crystal, space group, case, method, remark, result
monoclinic Fr3MnO4, P2_1/m, -, r²SCAN+U, -, density 6.72 g/cm³; energy above competing phases -186 meV/atom
orthorhombic NbRhB, Pnma, -, r²SCAN, -, formation energy -0.61 eV per atom
Re6OsPd, P-6m2, -, r²SCAN, -, shear modulus 183 GPa; Young's modulus 470 GPa
tetragonal BeMnO2, P-4m2, compare: mixture, RPBE, -, volume in RPBE 9.63 Å³ per atom; formation energy in RPBE -1.872 eV per atom; largest moment on an atom in RPBE 3.55 μB
2H-tantalum disulfide, -, -, r²SCAN+D4, the magnetic order is undecided, magnetic moment 0.23 μB per atom
tetragonal Cs2Li3InS4, I-42d, -, HSE06, -, calculated least direct gap 3.78 eV
monoclinic FeCoB2, P2_1/m, -, r²SCAN, -, largest atomic moment 1.77 μB; size of the spin polarisation at Fermi level 0.0 %
tetragonal Li3Ti5Al8, P4/mmm, -, r²SCAN, -, formation energy -0.32 eV per atom